the gas-phase dissociative electron attachment e⁻ + Zn(OSiH3) → Zn + SiH3O⁻ / ωB97M-V//ωB97X-D3(BJ) (remark: not checked against measurements) / thermochemical threshold at 0 K -1.17 eV
the gas-phase dissociative ionization e⁻ + GeH2Cl → GeH2⁺ (as loosely held pieces) + Cl + 2 e⁻ / ωB97M-V//ωB97X-D3(BJ) (remark: not checked against measurements) / thermochemical threshold at 0 K 11.72 eV
dissociative electron attachment to gas-phase GeHFCl yielding H⁻ and GeFCl / B2GP-PLYP-D3(BJ)//ωB97X-D3(BJ) (remark: not checked against measurements) / thermochemical threshold at 0 K 0.60 eV
the gas-phase ion-pair formation e⁻ + SFBr → SF⁺ + Br⁻ + e⁻ / ωB97M-V//ωB97X-D3(BJ) (remark: not checked against measurements) / thermochemical threshold at 0 K 9.17 eV
gas-phase dissociative electron attachment e⁻ + Ru(C2Me2)(CO)4 → Ru(C2Me2)(CO)3⁻ + CO, C2Me2: 2-butyne / r2SCAN-D4//ωB97X-D3(BJ) (remark: not checked against measurements) / thermochemical threshold at 0 K -0.44 eV
gas-phase dissociative electron attachment e⁻ + Hf(CH2Ph)Cl3 → Hf(CH2Ph)Cl2 + Cl⁻ / ωB97M-V//ωB97X-D3(BJ) (remark: not checked against measurements) / thermochemical threshold at 0 K 1.54 eV
dissociative ionization of gaseous ScCl2(NCO) by electron impact to give ScCl2 + NCO⁺ + 2 e⁻ / B2GP-PLYP-D3(BJ)//ωB97X-D3(BJ) (remark: not checked against measurements) / thermochemical threshold at 0 K 17.22 eV
electron-induced heterolytic cleavage SiF2Br → SiF2⁺ + Br⁻ in the gas phase / PBE0-D3(BJ)//ωB97X-D3(BJ) (remark: not checked against measurements) / thermochemical threshold at 0 K 9.47 eV
H⁻ + V channel in DEA to gaseous VH / PBE0-D3(BJ)//ωB97X-D3(BJ) (remark: not checked against measurements; a ground state's spin is unsure) / thermochemical threshold at 0 K 2.25 eV
gas-phase dissociative ionization e⁻ + Y(iPr-fmd)2 → Y(iPr-fmd)⁺ + iPr-fmd + 2 e⁻, iPr-fmd: N,N'-diisopropylformamidinato / PBE0-D3(BJ)//ωB97X-D3(BJ) (remark: not checked against measurements) / thermochemical threshold at 0 K 9.52 eV
the gas-phase dissociative electron attachment e⁻ + TaO2I → TaO2⁻ + I / PBE0-D3(BJ)//ωB97X-D3(BJ) (remark: not checked against measurements) / thermochemical threshold at 0 K 1.11 eV
formation of rearranged Nb(SH)3⁻ and neutral SH by DEA to gaseous Nb(SH)4 / r2SCAN-D4//ωB97X-D3(BJ) (remark: not checked against measurements) / thermochemical threshold at 0 K 0.41 eV
dissociative ionization of gaseous PtI3 into PtI2 + I⁺ + 2 e⁻ by electron impact / r2SCAN-D4//ωB97X-D3(BJ) (remark: not checked against measurements; includes a large, rough spin-orbit shift) / thermochemical threshold at 0 K 11.81 eV
gas-phase dissociative electron attachment e⁻ + InMeCl → InMe⁻ + Cl / ωB97M-V//ωB97X-D3(BJ) (remark: not checked against measurements) / thermochemical threshold at 0 K 2.67 eV
reaction PBr(g) + e⁻ → P⁺(g) + Br⁻(g) + e⁻ / r2SCAN-D4//ωB97X-D3(BJ) (remark: not checked against measurements) / thermochemical threshold at 0 K 10.24 eV
electron-impact production of F⁺ from gaseous LaF with neutral La and 2 free electrons in the final state / B2GP-PLYP-D3(BJ)//ωB97X-D3(BJ) (remark: not checked against measurements; includes a large, rough spin-orbit shift; spin-contaminated; an atom's spin-orbit lowering may be too small) / thermochemical threshold at 0 K 23.98 eV
reaction CrOF(g) + e⁻ → CrF⁻(g) + O(g) / ωB97M-V//ωB97X-D3(BJ) (remark: not checked against measurements; unsure, as CCSD(T) disagrees) / thermochemical threshold at 0 K 3.92 eV
the gas-phase ion-pair formation e⁻ + AlH2(NiPr2) → AlH2⁻ + NiPr2⁺ (rearranged) + e⁻ / PBE0-D3(BJ)//ωB97X-D3(BJ) (remark: not checked against measurements) / thermochemical threshold at 0 K 7.93 eV
gas-phase ion-pair formation e⁻ + Ir(C5Me5) → Ir⁻ + C5Me5⁺ + e⁻ / PBE0-D3(BJ)//ωB97X-D3(BJ) (remark: not checked against measurements; a ground state's spin is unsure) / thermochemical threshold at 0 K 8.30 eV
dissociative ionization of gaseous SiF2Cl into SiF2 + Cl⁺ + 2 e⁻ by electron impact / ωB97M-V//ωB97X-D3(BJ) (remark: not checked against measurements) / thermochemical threshold at 0 K 15.45 eV
the gas-phase dissociative electron attachment e⁻ + SiH3(SiMe3) → SiH3 + SiMe3⁻ / B2GP-PLYP-D3(BJ)//ωB97X-D3(BJ) (remark: not checked against measurements) / thermochemical threshold at 0 K 2.53 eV
electron-induced heterolytic cleavage WCl3(OH) → WCl2(OH)⁺ + Cl⁻ in the gas phase / r2SCAN-D4//ωB97X-D3(BJ) (remark: not checked against measurements; a ground state's spin is unsure) / thermochemical threshold at 0 K 7.88 eV
the gas-phase dissociative ionization e⁻ + MoO2(acac)2 → MoO(acac)2⁺ + O + 2 e⁻, acac: acetylacetonato / PBE0-D3(BJ)//ωB97X-D3(BJ) (remark: not checked against measurements) / thermochemical threshold at 0 K 10.59 eV
dissociative electron attachment to gas-phase VOCl2 yielding O⁻ and VCl2 / CCSD(T)//ωB97X-D3(BJ) (remark: not checked against measurements; some of this molecule's thresholds have a large triples correction) / thermochemical threshold at 0 K 4.68 eV